DFT results

| Compound | System | Theory | Remark | Result |
|---|---|---|---|---|
| Si vacancy near the interface of pseudomorphic Ge on Si(001) | 4.8 Å into the Si from interface 1, at a site bonded to 4 Si | TASK | one site in one model; one charge is only metastable; the same calculation in HSE06 missed its lab check | defect level (0/-1) above E_V of germanium -0.29 eV; defect level (-1/-2) above E_V of germanium -0.27 eV |
| an O vacancy with added 2 H near the interface of HfO2 on Ge(001) | 0.4 Å into the amorphous HfO2 from interface 1, the upper (001) face of Ge against HfO2 | HSE06 | one site in one model; a metastable level; includes a wider rearrangement of the stack; its rebonding leaves an atom further out short of a bond; this method missed its lab check | defect level (-1/-2) above E_V of germanium 0.60 eV |
| V_O–2H complex near the Al2O3/Ge(001) interface | d = 0.4 Å from interface 1 (upper Ge(001)/a-Al2O3 interface) into amorphous Al2O3 | r²SCAN | one site in one model; one charge is only metastable; the passivant doesn't stay bonded at the defect; includes a wider rearrangement of the stack; the same calculation in HSE06 missed its lab check | defect level (+1/0) above E_V of germanium -0.24 eV |
| Ge dangling bond (backed by two O and one Ge) with B in place of the Ge near the interface of GeO2 on Ge(001) (model 2) | depth in a-GeO2 = 1.2 Å, relative to interface 1 | HSE06 | one site in one model; one charge is only metastable; a nearby site is lower; a lower state of another sort isn't counted; this method missed its lab check | defect level (+2/+1) above E_V of germanium -0.34 eV; defect level (+2/0) above E_V of germanium -0.77 eV; defect level (+1/0) above E_V of germanium -1.19 eV |